Computed values

* ordered Al0.5Ga0.5N [Cmmm]: SCAN0 enthalpy of mixing ΔH_mix from the P42/mnm end members GaN and AlN 5.226 meV atom⁻¹